Q: What does r2SCAN give for ScMnGa5 (P4/mmm)?
A: The calculated band gap is 0.00 eV.

Task: estimate the HSE06 result for TiCrRuAl (F-43m).
Answer: calculated band gap 0.66 eV

Task: estimate the HSE06 result for BiSbF8 (P21/m).
Answer: calculated band gap 5.19 eV

Task: estimate the HSE06 result for AgBi2SbS6 (R3).
Answer: calculated band gap 1.29 eV